First-principles data

Q: What does DD-RSH-CAM give for interstitial Ag in Al4Sb3As in P-43m (an ordered alloy) (remark: a lower state may be missing; spin-orbit coupling matters here, and is left out; a less sure level; may be too deep; less sure for a partly filled d or f shell; this method missed its lab check)?
A: The (+/0) thermodynamic transition level above the valence band edge is 1.40 eV and the (+/0) thermodynamic transition level below the conduction band edge is 0.07 eV.

Q: What does DD-RSH-CAM give for K incorporated on the As sublattice in α-As2Se3 (4e position, CN = 3 (Se), average neighbour distance 2.42 Å)?
A: The (0/2−) thermodynamic transition level above the valence band edge is 1.49 eV and the (0/2−) thermodynamic transition level below the conduction band edge is 0.67 eV.

Q: What does dielectric-dependent range-separated hybrid r2SCAN give for the V_W–Vac_Se defect complex in free-standing monolayer 2H-WSe2 (remark: a charge is only barely stable; such values missed their lab check)?
A: The (+/0) thermodynamic transition level above the valence band edge is 0.14 eV, the (+/0) thermodynamic transition level below the conduction band edge is 2.44 eV and the vacuum-referenced (+1/0) charge transition level is -5.63 eV.

Task: estimate the DD-r2SCAN result for a Ga vacancy paired with Se incorporated on the As sublattice in zinc blende GaAs in F-43m (lowest formation energy configuration for each q).
Answer: (−/2−) thermodynamic transition level above the valence band edge 0.52 eV, pressure coefficient of the (-1/-2) charge transition level with respect to the valence band edge -7 meV/GPa and pressure coefficient of the (-1/-2) transition level relative to the conduction band, as depth below the CBM 121 meV/GPa

Task: estimate the DD-RSH-CAM result for Pt incorporated on the Hf sublattice in 1T-HfS2 (remark: spin-orbit coupling matters here, and is left out; less sure for a partly filled d or f shell; a charge may not be stable).
Answer: (−/2−) thermodynamic transition level above the valence band edge 2.05 eV and (−/2−) thermodynamic transition level below the conduction band edge 0.02 eV

Q: What does DD-RSH-CAM give for interstitial C in MgZn7Se8 in F-43m (an ordered alloy) (remark: a lower state may be missing; this method missed its lab check)?
A: The (0/−) thermodynamic transition level above the valence band edge is 2.46 eV, the (0/−) thermodynamic transition level below the conduction band edge is 0.74 eV, the (−/2−) thermodynamic transition level above the valence band edge is 2.87 eV and the (−/2−) thermodynamic transition level below the conduction band edge is 0.33 eV.

Task: estimate the HISS result for a native O interstitial in rock salt MgO (total magnetization (μB): 1 for q = +1, 0 for q = 0) (remark: this method missed its lab check).
Answer: (+/0) thermodynamic transition level above the valence band edge 0.95 eV and (+/0) thermodynamic transition level below the conduction band edge 6.86 eV

Task: estimate the HSE06 hybrid DFT result for O incorporated on the P sublattice paired with Mg incorporated on the Ga sublattice in zinc blende GaP in F-43m (lowest formation energy configuration for each q) (remark: not checked against measurements).
Answer: (0/−) thermodynamic transition level above the valence band edge 1.65 eV, pressure coefficient of the (0/-1) charge transition level with respect to the valence band edge 36 meV/GPa and pressure coefficient of the (0/-1) transition level relative to the conduction band, as depth below the CBM -55 meV/GPa